Calculated properties

Task: estimate the hybrid DFT (HSE06) result for Au14MnGe (No. 38).
Answer: density of states N(E) averaged over approximately E_F ± 0.4 eV 0.284 states/eV per atom, electron spin polarization in an energy window around E_F -1.34 % and largest local spin magnetic moment μ_spin 4.512 μB

Task: estimate the DFT (r2SCAN) result for Al2Ti (No. 10).
Answer: calculated bandgap energy 0.00 eV

Q: What does optB88-vdW give for a (001) slab of eta-Sn4Au (No. 68) (film thickness 9.8 Å) (remark: doubtful)?
A: The density of states N(E) averaged over approximately E_F ± 0.2 eV is 0.423 states/eV per atom.

Q: What does DFT (PBEsol) give for CuAuSi (No. 216)?
A: The density of states N(E) averaged over approximately E_F ± 0.2 eV is 0.359 states/eV per atom, the mean magnitude of the group velocity on the Fermi surface is 11.17 10⁵ m/s, the isotropic shear modulus μ (Hill approximation) is 31.40 GPa, the Hill Young's modulus E_H is 87.61 GPa, the elastic stiffness coefficient c11 is 170.4 GPa and the elastic stiffness coefficient c12 is 123.0 GPa.

Task: estimate the DFT (PBEsol) result for the (001) surface of Cr4AlTe8 (F-43m) (16.6 Å film).
Answer: workfunction 4.87 eV

Q: What does DFT (PBEsol) give for Zn3Rh2La (No. 191)?
A: The density of states N(E) averaged over approximately E_F ± 0.4 eV is 0.539 states/eV per atom.

Task: estimate the DFT (PBEsol) result for a neutral vacancy on the Ag sublattice (site 4 of 5) in In3Ag5 (No. 156) (32 atoms per supercell).
Answer: density of states N(E) averaged over approximately E_F ± 0.4 eV 0.327 states/eV per atom

Q: What does DFT (PBEsol) give for Nb substituting for Zr in a sheet of ZrTiI4 (1 in 6)?
A: The calculated electronic gap between occupied and empty levels is 0.000 eV.